C<sub>2</sub>H<sub>4</sub>/a-Al<sub>2</sub>O<sub>3</sub> (7.2 F nm⁻²), not dissociated, surface concentration 0.90E14 cm-2 by r²SCAN+rVV10 (remark: one small patch, and a learned potential made the glass; the surface is metastable, as it has a lower form) -> net atoms-in-molecules (Bader) charge on the adsorbate 0.05 e, vacuum level shift upon adsorption -0.55 eV
CH<sub>3</sub>NC(CH<sub>3</sub>)N adsorbed on the (100) facet of RuAl with Al as the terminating layer by rev-vdW-DF2 (remark: the program warned about an electronic state) -> net QTAIM charge on the adsorbate -1.68 e, adsorption-induced work function change at a coverage of one adsorbate per 1.07 nm² -0.32 eV, ω<sub>max</sub> of the adsorbate (harmonic) 3053 cm-1
SiI<sub>2</sub>OC(CH<sub>3</sub>)(CHC(CH<sub>3</sub>)(O)) on the Si-terminated IrSi(011) surface (b < a < c) by rev-vdW-DF2 -> net QTAIM charge on the adsorbate -0.95 e, adsorption-induced work function change at a coverage of one adsorbate per 1.57 nm² -0.17 eV, ω<sub>max</sub> of the adsorbate (harmonic) 3064 cm-1
MoOCl<sub>4</sub>/Si(100)-(2×1) with OH and H on opposite ends of each dimer and every OH on the same side of the row, not dissociated, surface concentration 0.85E14 cm-2 by r²SCAN+rVV10 (remark: the gap nearly closes, so it's sensitive to the cell and method; at best metastable, as a reacted form is lower in r2SCAN+rVV10) -> net atoms-in-molecules (Bader) charge on the adsorbate -0.43 e, vacuum level shift upon adsorption 1.40 eV, adsorbate spin magnetic moment from Hirshfeld partitioning (absolute value) 0.46 Bohr magnetons
CHF<sub>3</sub> adsorbed on the chlorine-terminated Si<sub>0.5</sub>Ge<sub>0.5</sub>(100) surface with a (2×1) dimer reconstruction and a single Cl on each dimer atom, not dissociated, surface concentration 0.82E14 cm-2 by r²SCAN+rVV10 (remark: one random arrangement of the alloy) -> net atoms-in-molecules (Bader) charge on the adsorbate -0.02 e, vacuum level shift upon adsorption 0.40 eV
trisilylamine adsorbed on α-quartz SiO2(0001) with 9.7 geminal silanols per nm², not dissociated, surface concentration 0.70E14 cm-2 by r²SCAN+rVV10 -> net atoms-in-molecules (Bader) charge on the adsorbate 0.02 e, vacuum level shift upon adsorption -0.03 eV
CH<sub>3</sub>CCHC on the mixed aluminum/iridium-terminated IrAl (110) surface by rev-vdW-DF2 -> net QTAIM charge on the adsorbate -0.35 e, adsorption-induced work function change at a coverage of one adsorbate per 1.02 nm² -0.69 eV, ω<sub>max</sub> of the adsorbate (harmonic) 3041 cm-1
RuO<sub>4</sub> adsorbed at the bare (100) face of cubic TaN, distorted, not dissociated, surface concentration 0.65E14 cm-2 by r²SCAN+rVV10 (remark: partly dissociated, with a bond stretched by over 18%; the thin slab distorts; the surface is metastable, as it has a lower form; a bond of the surface opens) -> net atoms-in-molecules (Bader) charge on the adsorbate -3.20 e, ΔΦ 0.95 eV, adsorbate spin magnetic moment from Hirshfeld partitioning (absolute value) 0.71 Bohr magnetons
GaMe3 adsorbed on chlorinated monoclinic HfO2(-111), with 2.3 terminal Cl and 6.9 bridging Cl per nm², not dissociated, surface concentration 0.76E14 cm-2 by r²SCAN+rVV10 -> net atoms-in-molecules (Bader) charge on the adsorbate -0.02 e, vacuum level shift upon adsorption 0.20 eV
(benzene)(1,3-cyclohexadiene)ruthenium adsorbed on Ru(0001), with a full layer of H in fcc hollows, not dissociated, surface concentration 0.99E14 cm-2 by r²SCAN+rVV10 -> net atoms-in-molecules (Bader) charge on the adsorbate 0.15 e, ΔΦ -0.58 eV
Ti(HF)NF<sub>2</sub> on the mixed nitrogen/titanium-terminated TiN (100) surface by rev-vdW-DF2 (remark: a bond is so stretched that an adsorbate may be little more than its pieces; some starts fell apart, so it may be short-lived) -> net QTAIM charge on the adsorbate -0.87 e, adsorption-induced work function change at a coverage of one adsorbate per 1.07 nm² 0.59 eV, ω<sub>max</sub> of the adsorbate (harmonic) 2647 cm-1
chemisorbed O atom on cyclopentadienyl-modified Mo(110) (2.3 ligands/nm²), lateral cell area: 1.75 nm² by rev-vdW-DF2 -> net QTAIM charge on the adsorbate -1.09 e, Δφ on adsorption 0.11 eV, ω<sub>max</sub> of the adsorbate (harmonic) 486 cm-1
Si(nPr)(OMe)3 adsorbed on bare Co(0001), not dissociated, surface concentration 0.68E14 cm-2 by r²SCAN+rVV10 -> net atoms-in-molecules (Bader) charge on the adsorbate -0.05 e, ΔΦ -1.14 eV, adsorbate spin magnetic moment from Hirshfeld partitioning (absolute value) 0.07 Bohr magnetons
Br<sub>2</sub> adsorbed on a bare anatase TiO<sub>2</sub>(101) slab, not dissociated, surface concentration 0.86E14 cm-2 by r²SCAN+rVV10 -> net atoms-in-molecules (Bader) charge on the adsorbate 0.04 e, vacuum level shift upon adsorption -0.27 eV
Sn(NMe2)4 adsorbed on W(110), with half a layer of O in threefold hollows (2×1), not dissociated, surface concentration 0.88E14 cm-2 by r²SCAN+rVV10 (remark: at best metastable, as a reacted form is lower in r2SCAN+rVV10) -> net atoms-in-molecules (Bader) charge on the adsorbate 0.22 e, ΔΦ -1.30 eV
1,2,4-triazole adsorbed on hydroxylated monoclinic ZrO2(-111), with 4.5 bridging OH per nm², coverage 0.75 per nm², intact by r²SCAN+rVV10 -> net atoms-in-molecules (Bader) charge on the adsorbate 0.01 e, vacuum level shift upon adsorption 0.00 eV